First-principles data

formula & system & theory & isotropic ¹¹B hyperfine coupling constant [MHz] & ¹¹B anisotropic hyperfine constant b (A∥ = a + 2b) [MHz] & boron-11 quadrupole coupling constant (QCC) [MHz] & site spin magnetisation (Voronoi-cell integration) [electrons] \\
\hline
zinc-blende boron nitride & N-on-B antisite defect, charge -1, spin 1/2, about Cs symmetry, nucleus: B with 4 N at 1.51 to 1.59 Å, 1.51 Å from the atom with the most spin & DD-PBE0 on HSE06 geometries & -5.48 & 2.22 & -0.83 & -0.004 \\